First-principles data

Within vdW-DF-cx, GaLuO3 (Cm) (remark: doubtful: the cells may differ in a second way, such as a distortion that only some of them made, so their differences needn't come from the stated change) is found to have a conduction-band effective mass of 0.32 m_0.
Within RPBE, ZnSiN₂ (P3m1) is found to have a conduction-band effective mass of 0.23 m_0.
Within DFT-PBEsol, InAl₂As₂Sb (Imm2) is found to have a conduction-band effective mass of 0.06 m_0.
Within DFT-PBEsol, ScInGa2O6 (R3) is found to have a conduction-band effective mass of 0.29 m_0.
Within r2SCAN+D4, InGaSeTe (P6̄m2) is found to have a conduction-band effective mass of 0.10 m_0.
CuPt-ordered GaAlAs₂ (R3m) was studied in PBE+D3(BJ), where its conduction-band effective mass equals 0.06 m_0.
In₂AlGaMg₂O₈ (Pm) (+3% strain applied along the [001] axis) was studied in DFT-PBE, where its conduction-band effective mass equals 0.26 m_0.
SnZr2O6 (C2) was studied in DFT-PBEsol, where its conduction-band effective mass equals 0.92 m_0.